DFT results

Formula & Case & Theory & Remark & Arrhenius activation energy of the surface reaction starting from the adsorbed state at 250 °C [eV] & log10 of the first-order pre-exponential factor for reaction of the adsorbed species in s⁻¹ at 250 °C & Decadic logarithm of the rate coefficient in s⁻¹ for reaction out of the adsorbed state at 250 °C & log10 k$_{r}$ (reverse reaction, k$_{r}$ in s⁻¹) at 250 °C & log10 of the probability of reaction per gas-surface collision at 250 °C \\
\hline
amorphous SiO$_{2}$ with 4.1 OH/nm² & reaction O-H* + Mo(NMe2)4 → O-Mo(NMe2)3* + HNMe2 (Mo(NMe2)4 = tetrakis(dimethylamido)molybdenum) at a full inhibitor layer of bis(dimethylamino)dimethylsilane (bound by SiMe2(NMe2)2 + H* → SiC4H12N* + C2H7N; 2.1 per nm²), less one molecule per cell,, 1.45 nm² supercell, gas pressure 10 Pa & transition-state theory on r2SCAN+rVV10 & not checked against measurements; one patch of a glass that a learned potential made; the reference layer relaxed to a lower form; the slab has a lower form; with estimated vibrations & 0.35 & 11.1 & 7.7 & 7.9 & -5.4 \\